DFT results

Ba2GaTaO6 (Fm-3m, cubic)
functional: DFT (PBEsol)
Poisson's ratio (Hill): 0.273
polycrystalline longitudinal sound velocity: 6.035 km/s
transverse acoustic velocity vT in polycrystalline form: 3.370 km/s
Debye temperature from elastic constants: 475.5 K

Ba2LuVO6 (Fm-3m, cubic)
functional: DFT (PBEsol)
Poisson's ratio (Hill): 0.260
polycrystalline longitudinal sound velocity: 6.130 km/s
transverse acoustic velocity vT in polycrystalline form: 3.491 km/s
Debye temperature from elastic constants: 485.2 K

TiRhBi (F-43m, cubic)
functional: DFT-LDA
Poisson's ratio (Hill): 0.360
polycrystalline longitudinal sound velocity: 4.526 km/s
transverse acoustic velocity vT in polycrystalline form: 2.115 km/s
Debye temperature from elastic constants: 264.1 K

cubic BaNbO3
functional: r2SCAN meta-GGA
Poisson's ratio (Hill): 0.276
polycrystalline longitudinal sound velocity: 6.856 km/s
transverse acoustic velocity vT in polycrystalline form: 3.811 km/s
Debye temperature from elastic constants: 527.1 K

VCoGe (F-43m)
functional: DFT (PBEsol)
Poisson's ratio (Hill): 0.290
polycrystalline longitudinal sound velocity: 6.571 km/s
transverse acoustic velocity vT in polycrystalline form: 3.570 km/s
Debye temperature from elastic constants: 498.8 K

Nb3Ni (Pm-3n, cubic)
functional: DFT (PBEsol)
Poisson's ratio (Hill): 0.312
polycrystalline longitudinal sound velocity: 5.940 km/s
transverse acoustic velocity vT in polycrystalline form: 3.103 km/s
Debye temperature from elastic constants: 410.8 K

pyrite-type ruthenium disulphide (Pa-3, cubic)
functional: r2SCAN meta-GGA
Poisson's ratio (Hill): 0.209
polycrystalline longitudinal sound velocity: 7.633 km/s
transverse acoustic velocity vT in polycrystalline form: 4.629 km/s
Debye temperature from elastic constants: 619.3 K

V2MoFe (Fm-3m, cubic)
functional: DFT (PBEsol)
Poisson's ratio (Hill): 0.296
polycrystalline longitudinal sound velocity: 6.963 km/s
transverse acoustic velocity vT in polycrystalline form: 3.745 km/s
Debye temperature from elastic constants: 534.7 K